Calculated properties

Formula & Case & Theory & Remark & Core-level C 1s binding-energy shift (relative to C bonded to 2 H, N and C in gaseous Hf(NEt2)4) [eV] & Initial-state part of the C 1s shift (relative to C bonded to 2 H, N and C in gaseous Hf(NEt2)4) [eV] & Final-state (screening) part of the C 1s shift (relative to C bonded to 2 H, N and C in gaseous Hf(NEt2)4) [eV] \\
\hline
non-crystalline SiO$_2$ carrying 4.1 OH per nm² of surface & C atom (in C8H20HfN2; bonded to 2 H, N and C; one of 4 alike) of the adsorbed product of the step O-H* + O-Hf(NEt2)3* → (O)2Hf(NEt2)2* + HNEt2 (earlier: Hf(NEt2)4 binds at O-H and loses NEt2 as HNEt2), coverage 0.69 per nm² & r2SCAN ΔSCF on r2SCAN+rVV10 geometries & not checked against measurements; one small patch, and a learned potential made the glass; the surface is metastable, as it has a lower form; the product may have lower forms & -0.02 & 0.52 & -0.54 \\